CH₂NH₂* → CH₂NH* + H* on θ-CuAl₂(101) (Al/Cu-terminated) | harmonic transition-state theory on r2SCAN+rVV10//rev-vdW-DF2 (remark: the same calculation in rev-vdW-DF2 missed its lab check on barriers) | log10(kf/s⁻¹) at 200 °C 2.7 | log10(kf/s⁻¹) at 300 °C 4.6 | log10(kf/s⁻¹) at 400 °C 5.9 | log10(k_rev/s⁻¹) at 300 °C, per site at unit coverages 2.4
SiH3SiH2 adsorbed on Si-terminated IrSi(011) (axes b < a < c) precovered with 2.5 CH2CHCH2 per nm², slab cell with a surface area of 1.57 nm² | optB88-vdW//rev-vdW-DF2 (remark: the same calculation in rev-vdW-DF2 missed its lab check on clean surfaces) | E_form using SiH₄ gas and H₂ gas as references -1.52 eV
Si₃₀B₈O₇₂ glass (a borosilicate with cation ratio B:Si = 4:15), reaction B-O + HCl → B-Cl + H-O of one molecule with one B-O bond, at a representative 1.36 Å B–O bond, attacked B coordinated by 3 O, leaving O by 1 B and 1 Si, B–O–Si angle 149° | r2SCAN+rVV10 (remark: this method missed its lab check on reaction energies; the glass is a bond-switching model; the attacked bond doesn't fully break) | E(product) − E(empty glass) − E(free molecule) 0.46 eV
gallium(III) antimonide (GaSb), Si-vacancy pair (SiSb–VSb), charge 0, atom: Si with 4 Ga at 2.39 to 2.45 Å, part of the defect | r²SCAN | ground-state Bader charge of Si -0.11 e
nitrided SiO2 on the polar faces of 4H-SiC, Si atom (bonded to 2 O at 1.64 Å, 1 C at 1.86 Å and 1 Si at 2.53 Å; 1.5 Å from the defect's centre; 1.0 Å into the amorphous SiO2 from the interface at the C face (000-1) of 4H-SiC) at an O vacancy (charge 0; 1.5 Å into the amorphous SiO2 from the interface at the C face (000-1) of 4H-SiC) in a stack | HSE06 ΔSCF (remark: atoms' shifts narrowly missed their lab check; one small model of the interface; the frozen core made Si's shifts 12% too large in test molecules) | ΔBE (Si 2p, same atom, with defect minus without) -0.74 eV
isolated HF molecule on an unsupported h-BN monolayer containing a 13-atom pore (three rings around one B) with one H on each of the 9 rim atoms, bound by physisorption | HSE06-D3(BJ) on r2SCAN+rVV10 geometries | calculated Γ–Γ electronic gap with 92 membrane atoms per supercell 5.68 eV
a-GaZnO (Ga:Zn = 1:2), O atom (of a hydroxyl; neighbours Zn at 1.97 Å (which has 4 O), Zn at 2.07 Å (4 O), Zn at 2.08 Å (4 O); H at 0.973 Å; 0.97 Å from the defect) at interstitial H (charge +1; as a hydroxyl; nearest metals Zn at 2.5 Å, Zn at 2.5 Å, Zn at 2.5 Å, Zn at 2.8 Å and Zn at 2.8 Å), broadened by 1 eV, energy scale aligned to the experimental peak of ZnO | r2SCAN with half a core hole (remark: not checked against measurements; a learned potential made the glass) | cross section at the 1st of 3 maxima in the O K-edge NEXAFS spectrum 1.33 Mb | maximum cross-section σ_max of O K-edge absorption peak 2 of 3 1.49 Mb | absolute height of the 3rd of 3 oxygen K-edge absorption peaks 0.56 Mb
AlN₂Ti in I4₁/amd, bound Cl–vacancy pair, with the vacancy on the N site, | r²SCAN (remark: not checked against measurements; the small cell strains the interstitial, raising its energy) | common logarithm of the vacancy content per matrix atom that puts half of the Cl in Cl–vacancy complexes at 100 °C -86.6 | common logarithm of the vacancy content per matrix atom that puts half of the Cl in Cl–vacancy complexes at 400 °C -47.9 | common logarithm of the vacancy content per matrix atom that puts half of the Cl in Cl–vacancy complexes at 800 °C -29.9